Simulation summary

OFR2 predicts that NiSi2 (Fm-3m) has a density of states within about 0.4 eV of the Fermi energy of 0.308 states/eV per atom.

GGA-PBEsol predicts that V3CrAl2C2 (P3m1) has a formation energy per atom of -0.5 eV atom⁻¹.

GGA-PBEsol gives the (100) RuCuAl<sub>4</sub> surface (P4/nbm) (11.9 Å thick film) (remark: doubtful) a density of states within about 0.2 eV of the Fermi energy of 0.406 states/eV per atom.

optPBE-vdW gives D019 Ti<sub>3</sub>In (P6<sub>3</sub>/mmc) a density of states within about 0.4 eV of the Fermi energy of 1.321 states/eV per atom.

r²SCAN+D3(BJ)-ATM gives an isolated sheet of Pt<sub>3</sub>PdSe<sub>8</sub> (R-3m) (1 monolayer) an E<sub>vac</sub> − E<sub>VBM</sub> of 5.9 eV.

r2SCAN meta-GGA gives SrCuNiF<sub>6</sub> (C2) an average volume per atom of 14 Å³/atom.

r²SCAN+D3(BJ)-ATM predicts that MoGaO<sub>3</sub> (C2/c) (remark: not the ground state) has a highest spin magnetic moment among all atomic sites of 1.981 Bohr magnetons.

r2SCAN meta-GGA gives IrPdZnSn (I-4m2) an average volume per atom of 16 Å³/atom.

HSE12 predicts that the (110) ordered LaIn<sub>0.5</sub>Ga<sub>0.5</sub> surface (Fm-3m) (13.5 Å thick film) has a density of states within about 0.2 eV of the Fermi energy of 0.415 states/eV per atom.

SG4 gives a neutral vacancy on the Ti sublattice in TiV<sub>2</sub>NiSi<sub>2</sub> (R-3m) (24-atom simulation cell) a density of states within about 0.4 eV of the Fermi energy of 1.216 states/eV per atom.

HSE06 hybrid DFT gives the (11-20) HgZn<sub>2</sub>S<sub>2</sub>Se surface (R3m) (5.9 Å thick film) a CBM depth below vacuum of 3.7 eV.

r2SCAN meta-GGA predicts that NaLaSe<sub>2</sub> (R-3m) has an average volume per atom of 29 Å³/atom.

HSEsol predicts that the (100) Mg<sub>2</sub>ZnO<sub>3</sub> surface (Cmc2<sub>1</sub>) (9.8 Å thick film) has a theoretical smallest direct gap of 4.053 eV.

HSE06 hybrid DFT gives Zn<sub>3</sub>S<sub>2</sub>Te (R3m) a theoretical widest gap in the density of states around E<sub>F</sub> of 1.325 eV and a theoretical energy gap between occupied and unoccupied states of 1.325 eV.

r²SCAN+rVV10 predicts that the (010) Y<sub>2</sub>ScIn<sub>3</sub>Se<sub>6</sub> surface (C2/m) (18.0 Å thick film) has an E<sub>vac</sub> − E<sub>VBM</sub> of 3.9 eV.

HSE06 hybrid DFT gives the (10-11) Mg<sub>2</sub>Rh<sub>3</sub>Ge<sub>2</sub> surface (R-3m) (7.2 Å thick film) (remark: doubtful: it includes the strain energy of another functional's geometry) a γ<sub>surf</sub> of 1.7 J/m2.

DFT-LDA predicts that a neutral Zr interstitial in Zr2Sn (I4/mmm) (27-atom cell, Sn-rich) (remark: doubtful: it includes the strain energy of another functional's geometry) has a defect formation energy of 4.3 eV.

GGA-PBEsol gives Se replacing P in BaMnP (P4/nmm) (substitution level 1/8) a density of states within about 0.4 eV of the Fermi energy of 0.772 states/eV per atom, a spin polarisation of the electronic states near the Fermi level of -23.74 %, a net spin magnetisation per cell of 11.89 Bohr magnetons and a highest spin magnetic moment among all atomic sites of 1.569 Bohr magnetons.

HSE06 hybrid DFT predicts that the (110) surface of La2Rh2Au (Cmmm) (11.4 Å film) has a density of states within about 0.2 eV of the Fermi energy of 0.442 states/eV per atom.

PET-OMat-S (machine-learned potential) gives the (110) YScCu surface (I4mm) (9.4 Å thick film) a γ<sub>surf</sub> of 0.9 J/m2.

GGA-PBEsol gives Hf<sub>3</sub>Si (Pm-3m) a density of states within about 0.2 eV of the Fermi energy of 0.900 states/eV per atom and a mean carrier speed at the Fermi energy of 3.757 10⁵ m/s.

HISS gives an isolated sheet of BaRh<sub>2</sub>F<sub>12</sub> (P-1) (1 monolayer) a magnetic moment per atom of 0.3 μB/atom.

HSE06 hybrid DFT predicts that the (11-20) surface of La2CoNiO6 (R-3) (10.9 Å film) has a highest spin magnetic moment among all atomic sites of 1.600 Bohr magnetons.

N12 gives Sb replacing Hg (site 1 of 2) in AgHg<sub>2</sub>BSe<sub>4</sub> (I-4) (substitution level 1/8) (remark: doubtful: it includes the strain energy of another functional's geometry) a substitution energy of 1.0 eV.